Simulation summary

Within r2SCAN+U, MnTi2O5 (Cmcm) is found to have a volume of 11.8 Å³/atom. PbTiWO6 (P21/c) was studied in DFT (r2SCAN), where its formation energy equals -2.46 eV/atom. Within DFT (PBEsol), TbThSe2 (R-3m) is found to have a volume of 24.2 Å³/atom. Within DFT (r2SCAN), the LiBO2 (110) surface (Cmc21) is found to have a surface energy of 0.28 J/m2.